With r²SCAN, we obtain for tetragonal Sr2TaO4 (space group I4/mmm, no. 139) a theoretical density of 6.85 g/cc, a ΔE vs. competing phases of 88 meV per atom, an E_coh of 6.34 eV/atom and a DOS at EF of 0.26 per eV per atom.

With r²SCAN, we obtain for LaHf2F11 (space group Ibam) a theoretical density of 5.36 g/cc, a ΔE vs. competing phases of 8 meV per atom and an E_coh of 6.07 eV/atom.

With r2SCAN+rVV10, we obtain for trigonal Mg2Ga2Se2S3 (space group P-3m1, no. 164) a theoretical density of 3.83 g/cc, a ΔE vs. competing phases of 2 meV per atom and an E_coh of 3.89 eV/atom.

With r2SCAN+rVV10, we obtain for orthorhombic TaNiTe2 (space group Pmna, no. 53) a theoretical density of 9.07 g/cc, a ΔE vs. competing phases of -4 meV per atom, an E_coh of 4.98 eV/atom and a DOS at EF of 0.41 per eV per atom.

Calculations on Li24Nb7VO32 (space group R3m) with r²SCAN yield a theoretical density of 3.92 g/cc, a ΔE vs. competing phases of 11 meV per atom and an E_coh of 5.40 eV/atom.

With r2SCAN+rVV10, we obtain for orthorhombic La2InSi2 (space group Pbam, no. 55) a theoretical density of 5.89 g/cc, a ΔE vs. competing phases of -18 meV per atom, an E_coh of 4.93 eV/atom and a DOS at EF of 0.35 per eV per atom.

With r2SCAN+rVV10, we obtain for orthorhombic K2Cu2SnTe4 (space group Ibam, no. 72) a theoretical density of 4.98 g/cc, a ΔE vs. competing phases of 45 meV per atom and an E_coh of 3.16 eV/atom.

Measurements on Cu5Si (cubic, P4332) find a density of 7.9 g/cm³. Calculations on hexagonal pentacopper silicide (space group P-62m, no. 189) with PBEsol yield a theoretical density of 8.38 g/cc, a ΔE vs. competing phases of 6 meV per atom and a DOS at EF of 0.33 per eV per atom.

With r²SCAN, we obtain for hexagonal Ti3ZnB4 (space group P-6m2, no. 187) a theoretical density of 4.91 g/cc, a ΔE vs. competing phases of 66 meV per atom, an E_coh of 5.86 eV/atom and a DOS at EF of 0.29 per eV per atom.

With r2SCAN+rVV10, we obtain for orthorhombic Ca2PO3N (space group Pnma, no. 62) a theoretical density of 3.37 g/cc, a ΔE vs. competing phases of -18 meV per atom and an E_coh of 5.76 eV/atom.

When ZnGa2S4 (I-4) is measured, the density is 3.8 g/cm³ (defect chalcopyrite, structure assignment uncertain). With r2SCAN+rVV10, we obtain for defect chalcopyrite zinc thiogallate (space group I-4, no. 82) a theoretical density of 3.84 g/cc, a ΔE vs. competing phases of -32 meV per atom and an E_coh of 3.76 eV/atom.

Calculations on tetragonal Ga15SbTe8Se32 (space group I-4, no. 82) with r²SCAN yield a theoretical density of 5.13 g/cc, a ΔE vs. competing phases of 21 meV per atom and an E_coh of 3.05 eV/atom.

Calculations on orthorhombic Tb4GeSi3 (space group Pmm2, no. 25) with r²SCAN yield a theoretical density of 7.45 g/cc, a ΔE vs. competing phases of 6 meV per atom and a DOS at EF of 0.48 per eV per atom.

With r2SCAN+rVV10, we obtain for Ti(CO3)2 (space group P21/c) a theoretical density of 2.87 g/cc, a ΔE vs. competing phases of 41 meV per atom and an E_coh of 6.17 eV/atom.

With r2SCAN+rVV10, we obtain for tetragonal Sc5Bi4Se (space group I4/mmm, no. 139) a theoretical density of 7.42 g/cc, a ΔE vs. competing phases of 40 meV per atom, an E_coh of 4.42 eV/atom and a DOS at EF of 0.28 per eV per atom.

With rev-vdW-DF2, we obtain for Zr7SnMo16O64 (space group C2/m) a theoretical density of 4.02 g/cc and a ΔE vs. competing phases of 19 meV per atom.